According to PBE, a (11-20) slab of Fe2SeTe (P-6m2) (t_film = 3.9 Å) has an electronic DOS in a window of about ±0.2 eV centered on the Fermi energy of 1.471 states/eV per atom, a spin polarisation near the Fermi level of -45.79 % and a maximum spin magnetic moment on a single atom of 1.475 μB.
According to PBEsol, a (111) slab of fluorite-type Al2Pt (t_film = 13.6 Å) has an electronic DOS in a window of about ±0.2 eV centered on the Fermi energy of 0.459 states/eV per atom.